First-principles data

Calculations on the Sb–vacancy pair in c-elemental silicon (lowest-energy configuration for each charge state) with HSE (remark: the spin is unsure; it may have changed its form) yield a defect level (+1/0) above E_v with -2% biaxial strain in the (001) plane, in the energetically preferred orientation of 0.231 eV.